Calculated properties

At the B3LYP-D4/C-PCM with no outer waters level, the uncharged aqueous species [Ca(OH)2(H2O)6] (distorted dodecahedral, singlet) shows a harmonic wavenumber of the highest-frequency mode of 3849 cm-1.

According to PBEsol ΔSCF on r²SCAN+rVV10 geometries, a C atom (in C2H6Al; bonded to 3 H and Al, and to Al of the surface) of reacted AlMe3 (split into C2H6Al (on Al and O) and CH3 (on Al)) on bare amorphous Al2O3 (coverage 0.90 per nm²) (remark: not checked against measurements; one small patch, and a learned potential made the glass; other products may be lower) has a C 1s CLS (reference: C bonded to 3 H and Al in TMAl gas) of 1.07 eV.